CaFe$_{4}$O$_{12}$V$_{2}$ in P6$_{3}$/mmc, #194; r²SCAN+U; D$_{calc}$ 3.93 g/cc; energy above the convex hull of competing phases 76 meV/atom
AgZrNS in Pmn21, (010) surface; DFT-r2SCAN; E$_{vac}$ − E$_{VBM}$ 4.82 eV
Mg$_{5}$O$_{6}$Ti in P-3m1, #164; DFT-r2SCAN; heat of formation -2.89 eV atom⁻¹
Co6B in P4/nbm; DFT-r2SCAN; maximum atomic magnetic moment μ$_{max}$ 2.01 Bohr magnetons; saturation magnetization 1.69 T; magnitude of the spin polarization at the Fermi level 53 %; energy change from FM to the most stable non-FM ordering 10 meV per magnetic atom